DFT results

At the HSE12s level, Zr6C2B (No. 162) shows an electronic density of states near the Fermi level (within about 0.2 eV) of 0.496 states/eV per atom.
According to PBEsol, ordered GaP0.2Sb0.8 (No. 160) (constrained to the In5PSb4 lattice) has an electronic density of states near the Fermi level (within about 0.2 eV) of 0.083 states/eV per atom.